{"formula": "the aqueous oxidation of the Si-H bond of SiH(SiH3)2-H (a cluster model of silicon) by ClO⁻", "case": "3 further explicit waters, etchant at 1 mol/L, multistep oxidation", "xc": "DLPNO-CCSD(T)/CBS//B3LYP-D4 plus ωB97M-V/SMD solvation", "remark": "this method missed its lab check", "Gibbs free energy barrier at 25 °C (largest rise from the reactants or any preceding minimum) [kJ/mol]": 92.9, "log10 k (Eyring, per bond, k in s⁻¹, 25 °C, 1 M etchant)": -3.5}
{"formula": "splitting of the Si–O linkage of Si(OSiH3)2(NH2)-OSiH3 (a molecular model of silicon oxynitride) by a molecule of HF in aqueous media", "case": "with 3 extra explicit water molecules and 1 M etchant, via an associative route", "xc": "PBE0-D3(BJ)/SMD//B3LYP-D4", "remark": "this method missed its lab check; probably overstates the barrier, as another protonated group would leave first", "Gibbs free energy barrier at 25 °C (largest rise from the reactants or any preceding minimum) [kJ/mol]": 41.7, "log10 k (Eyring, per bond, k in s⁻¹, 25 °C, 1 M etchant)": 5.5}